Computed values

Formula  Symmetry  Case  Theory  Remark  Result
Li4NCl  R-3m  (0001) plane strained biaxially by -2%  DFT-PBEsol  -  static relative permittivity 9
Cd2AsCl  R-3m  -  DFT-PBEsol  -  density of electronic states g(E) within roughly 0.2 eV on either side of the Fermi level 0.210 states/eV per atom; ⟨vF⟩ 5.670 10⁵ m/s
Nb2BiK3O9  P4mm  (001) plane strained biaxially by +1.2%  DFT-PBE  doubtful  strain energy per atom 3.805 meV/atom
ZrTiO4 (zirconium titanate)  P21  ε_[010] = +1.5%, uniaxial  DFT (LDA)  doubtful  electron band mass 1.77 m_e
Sn2CoCu4Ag  R3m  -  DFT-PBE  doubtful: it includes the strain energy of another functional's geometry  E_form 0.1 eV atom⁻¹
GaInPSb  R3m  (0001) plane strained biaxially by -1.5%  DFT-PBEsol  -  average volume per atom 26 Å³ per atom
MoSnS4  -  sheet, on the lattice of ZrSnS4  DFT-r2SCAN  -  electron work function 5.9 eV
Al3NP2  P3m1  -  PET-OMat-S (machine-learned potential)  -  E_form -0.6 eV atom⁻¹
zincite (zinc monoxide)  -  ε_[0001] = +2%, uniaxial  revPBE+D3(BJ)  -  strain energy per atom 2.180 meV/atom; σ (uniaxial, tension positive) 2.997 GPa
Sr2AgInO4  P4/mmm  -  DFT-PBE  -  E_form -1.8 eV atom⁻¹
RhGdBa3O6  R-3c  -  PBE+U  -  net magnetization 0.6 Bohr magnetons per atom
MnPd  R-3m  -  DFT-PBEsol  not the ground state  net magnetization 2.1 Bohr magnetons per atom